First-principles data

According to PBEsol on r2SCAN geometries, dissolved Fe in MoC (P-6m2) (rich limits set by the pure elements or spontaneous vacancies, ignoring other compounds) (remark: the same calculation in r2SCAN missed its lab check; this route is in doubt) has a Q (V_C mechanism, equilibrium, Mo-rich, from the most stable site) of 6.34 eV and an equilibrium activation energy Q for diffusion via C vacancies in the C-rich limit, measured from its lowest-energy site of 7.69 eV.